With rev-vdW-DF2, we obtain for SiTe3O (space group Cm, No. 8) a mean distance from the Si site to its first shell of neighbours of 2.673 Å.